First-principles data

## hydroxylated α-Al2O3(0001), with 15.3 bridging OH per nm², Sn atom (in F3Sn; bonded to 3 F, and to 2 O of the surface) of reacted SnF4 (split into F3HOSn (with OH from the slab, on O) and F (on Al)), coverage 0.73 per nm²
r2SCAN ΔSCF on r2SCAN+rVV10 geometries results
remark: its lab check passed, but had no case like this; its calibration, in a metal, may not carry over; other products may be lower; less sure, as electrons probably drifted into a level that the hole pulls down
Sn 3d5/2 BE (vs. E_vac of the adsorbate-free surface, one-point calibration to experiment): 492.14 eV

## formation of cyclo[C(CH₃)CH₂CH₂CH₂CH₂]* and H* from cyclo[CH(CH₃)CH₂CH₂CH₂CH₂]* on the Ru(0001) facet
harmonic transition-state theory on RPBE//rev-vdW-DF2 results
lg(k_rev/s⁻¹) at 300 °C, site-normalised, unit coverages: 8.0
log₁₀ of the surface reaction probability per collision from the gas phase at 300 °C: -17.5

## Si segregated at the Σ5 (310)[001] symmetric tilt grain boundary in fcc Al, solute coverage of one atom per 1.01 nm²
r2SCAN results
remark: not checked against measurements
E_seg^FS (substitutional site in bulk Al → most stable site on either fracture surface, negative = bound): -0.54 eV

## pristine RuAl (110) facet, C atom (in C10H8Co; bonded to H, 2 C and Co; one of 8 alike) of reacted CoCp2 (split into C10H8Co (on Ru) and 2 × H (on Ru)), adsorbate coverage of 1.00 per nm²
PBEsol ΔSCF on r2SCAN+rVV10 geometries results
remark: not checked against measurements; other products may be lower
C 1s BE shift from C with 4 bonded H neighbors in CH₄ vapor (WF of the adsorbate-free surface added): -1.42 eV

## SiO2 on Si3N4 (model 2), N atom (bonded to 2 Si at 1.62 to 1.63 Å with an angle of 127°; 0.0 Å from the defect's centre; 5.1 Å into the amorphous Si3N4 from the interface) at an N dangling bond (backed by two Si) (charge -1; 5.1 Å into the amorphous Si3N4 from the interface) in a stack
PBEsol ΔSCF on HSE06 geometries results
remark: atoms' shifts narrowly missed their lab check; one small model of the interface
EB − ⟨EB⟩ for N 1s (average taken inside the amorphous Si₃N₄ without the defect): -2.66 eV
initial-state term of the N 1s XPS chemical shift, measured from the mean peak position within the amorphous Si₃N₄ layer of the model without the defect: -2.55 eV
N 1s binding energy shift arising from final-state effects, relative to the average line inside the amorphous Si₃N₄ in the absence of the defect: -0.11 eV

## gas-phase reaction LaI2 → LaI + I
PBE0-D3(BJ) results
remark: not checked against measurements; a ground state's spin is unsure
bond dissociation enthalpy (BDE) at 298 K: 370.1 kJ mol⁻¹
entropy change of the reaction at 298 K and 1 bar: 104 J/(mol K)

## gas-phase dissociation MgH(OiPr)⁺ → Mg(OiPr)⁺ (rearranged) + H
ωB97M-V//ωB97X-D3(BJ) results
remark: not checked against measurements
reaction energy for dissociation at 0 K: 1.28 eV

## NH₂⁻ + WCl₅ fragmentation channel in DEA to gaseous WCl₅(NH₂)
B2GP-PLYP-D3(BJ)//ωB97X-D3(BJ) results
remark: not checked against measurements
0 K thermochemical threshold energy: 1.82 eV

## decomposition of surface-bound Co(PF₃)₄ to surface-bound Co(PF₃)₃ and PF₃ on silicon-terminated CoSi₂(111)
harmonic transition-state theory on RPBE//rev-vdW-DF2 results
remark: the saddle is mainly another motion than the bond's breaking
lg(k_rev/s⁻¹) at 300 °C, site-normalised, unit coverages: -9.4

## bare Co(0001) versus methylated amorphous SiO₂ (a model of SiOCH), with 2.8 Si-CH₃ and 1.4 OH per nm², initial uptake of bis(ethylcyclopentadienyl)ruthenium after the inhibitor 3-hexyne (100 Pa; a full layer wherever it stays), p_precursor = 10 Pa
transition-state theory on r2SCAN+rVV10 (no better than guessing on published processes) results
remark: this method missed its lab check on sticking probabilities; first steps on ideal surfaces, not a film's selectivity; one patch of a glass that a learned potential made; the slab may have a lower form; this approach missed its lab check on selectivity; uptake on Co(0001) is rough; uptake on SiOCH may be too high
base-10 logarithm of the uptake rate on Co(0001) relative to SiOCH at 250 °C: 0.0
base-10 logarithm of the uptake rate on Co(0001) relative to SiOCH at 350 °C: -0.9

## N on O's site in amorphous In-Ga-Zn oxide (In:Ga:Zn = 1:4:1), at an O site originally bonded to Ga at 1.85 Å, Ga at 1.90 Å, Ga at 2.13 Å, Zn at 2.20 Å
HSE06 results
remark: a learned potential made the glass; not checked against measurements, and a related check on crystals missed; a single hole may be bound too weakly; one site in one model; includes a lasting rearrangement of the glass
effective U of the defect: -0.53 eV

## hydrogen interstitial defect in a-Ga-Zn-O, Ga/Zn = 1/5, structure 2, 150 atoms per cell
r2SCAN results
remark: a learned potential made the glass; not checked against measurements
mean energy over all O sites relative to the most stable form found, charge +1: 0.82 eV
SD of the energy over all O sites, q = +1: 0.39 eV